[PBEsol on rescaled r2SCAN geometries] cubic copper [Fm-3m, #225], In_Cu–Pd_Cu defect pair, supercell with 108 lattice sites (remark: not checked against measurements; only an order of magnitude, with no vibrational entropy): log10 of the equilibrium pairing constant (the pairs' concentration over the product of the lone atoms', all per host atom, in dilute solution at 100 °C) = 2.3, log10 of the equilibrium pairing constant (the pairs' concentration over the product of the lone atoms', all per host atom, in dilute solution at 400 °C) = 2.0